Computed values

Q: What does r2SCAN give for Cd3Hg2S3Se2 (space group R3m) (-1% biaxial strain in the (0001) plane) (remark: without LO-TO splitting)?
A: The highest optical phonon frequency at Γ is 288 cm-1.

Q: What does HSE06 give for a sheet of PbSnO2 (remark: doubtful)?
A: The ionisation energy is 5.5 eV.